orthorhombic AlPS4 [I222, No. 23]
functional: DFT-LDA
remark: doubtful: it relaxed to a cell whose proportions differ from the given one's by over 8%
E − E(I-4): 35.48 meV/atom